Task: estimate the PBEsol result for RbCrSe2O8 (space group P-3) (remark: doubtful).
Answer: CBM effective mass 2.81 m_0

Task: estimate the PBEsol result for CuCNS (space group P63mc) (-0.8% uniaxial strain along [1-100]).
Answer: CBM effective mass 0.77 m_0

Q: What does LDA give for Ba2SrMgTe4 (space group P2/m) (remark: doubtful)?
A: The CBM effective mass is 0.19 m_0.

Q: What does r2SCAN give for Al4B3P3As4 (space group R3m)?
A: The CBM effective mass is 0.21 m_0.